First-principles data

According to PET-OMat-S (machine-learned potential), NiPtZr₂ [Amm2, no. 38] has a bulk modulus of 150 GPa.
According to SevenNet-0 (machine-learned potential), AlGa₂P₂As [Cm, no. 8] has a volume of 21.7 Å³/atom.
According to r²SCAN+rVV10, a (110) thin film of AlGaAu (thickness ≈ 11 Å, Sn substituted for the outermost Al) has a density of states within about 0.2 eV of the Fermi level of 0.340 states/eV per atom.
According to PBEsol, a neutral N vacancy in Hf3CN2 [P-3m1] (24-atom cell) has a density of states within about 0.4 eV of the Fermi level of 0.271 states/eV per atom.
At the PBE level, a (112̄0) thin film of aluminum nitride (AlN) (film thickness ~11 Å) shows a calculated band gap of 2.95 eV.
According to PET-MAD-S 1.6 (machine-learned potential), TiW3Ge8 [Pm] has an elastic Debye temperature of 413.4 K.
According to SCAN, Co6Ni2SiGe3 [Pm] has a density of states within about 0.4 eV of the Fermi level of 0.545 states/eV per atom, a spin polarisation near the Fermi level of -19.95 % and a largest spin moment on one atom of 1.257 μB.
At the PBEsol level, Ga incorporated on the Si sublattice (next to 4 Ge) in Ge₂Si₃ [C2/m, no. 12] (1 in every 18 substituted) (remark: doubtful) shows a substitution energy of 0.17 eV.